hydroxylated wz-ZnO(0001) slab with a bridging OH surface density of 5.6 nm⁻², RuO4 adsorbed, 1.08 nm² supercell
functional: optB88-vdW//r2SCAN+rVV10
remark: not checked against measurements; includes a rearrangement of the surface; the polar slab has an unscreened field
molecular ΔE_ads (negative for binding): -1.06 eV

Cu2O(100) with 5.6 bridging OH per nm² (a model of copper's native oxide), tetrakis(dimethylamido)hafnium adsorbed on a full inhibitor layer of bis(dimethylamino)dimethylsilane (bound by SiMe2(NMe2)2 + H* → SiC4H12N* + C2H7N; 1.4 per nm²), less one molecule per cell,, 1.43 nm² cell
functional: HSE06-D3(BJ)//r2SCAN+rVV10
remark: not checked against measurements
molecular ΔE_ads (negative for binding): -1.64 eV

a-Al2O3 with a surface OH coverage of 7.2 per nm², MoO2Cl2 adsorbed on a full inhibitor layer of methanethiol (bound by MeSH + OH* → CH3S* + H2O; 4.5 per nm²), less one molecule per cell,, 1.11 nm² supercell
functional: optB88-vdW//r2SCAN+rVV10
remark: not checked against measurements; includes a rearrangement of the surface; one patch of a glass that a learned potential made; the slab has a lower form
molecular ΔE_ads (negative for binding): -1.37 eV

hydroxylated hexagonal La2O3(0001), with 10.0 OH per nm², HfCl4 adsorbed, 1.20 nm² cell
functional: optB88-vdW//r2SCAN+rVV10
remark: not checked against measurements; includes a rearrangement of the surface; the slab has a lower form; the surface has many forms, and lower ones may exist
molecular ΔE_ads (negative for binding): -3.64 eV

a-SiO2 with a surface OH coverage of 4.1 per nm², HfCl4 adsorbed on a full inhibitor layer of pivalic acid (bound by tBuCOOH + OH* → C5H9O2* + H2O; 2.8 per nm²), less one molecule per cell,, 1.45 nm² supercell
functional: ωB97M-V//r2SCAN+rVV10
remark: not checked against measurements; one patch of a glass that a learned potential made; the slab has a lower form
molecular ΔE_ads (negative for binding): -1.28 eV

amorphous Si3N4 with 4.3 NH2 and 4.3 NH per nm², tetrakis(ethylmethylamido)hafnium adsorbed on a full inhibitor layer of acetic acid (bound by AcOH + NH2* → C2H3O2* + NH3; 4.3 per nm²), 1.16 nm² cell
functional: ωB97M-V//r2SCAN+rVV10
remark: not checked against measurements; crowded by its periodic images; one patch of a glass that a learned potential made; the slab has a lower form
molecular ΔE_ads (negative for binding): -1.12 eV

Ir(111) (clean surface), MoOCl4 adsorbed, 1.02 nm² supercell
functional: RPBE//r2SCAN+rVV10
remark: not checked against measurements; a lower, reacted state exists; the adsorbed molecule has a nearly broken bond
molecular ΔE_ads (negative for binding): -0.69 eV

bare W(110), AlCl3 adsorbed on a full inhibitor layer of aniline (bound by aniline → C6H6N* + ½ H2; 2.0 per nm²), 1.48 nm² cell
functional: r2SCAN+rVV10
remark: not checked against measurements
molecular ΔE_ads (negative for binding): -2.78 eV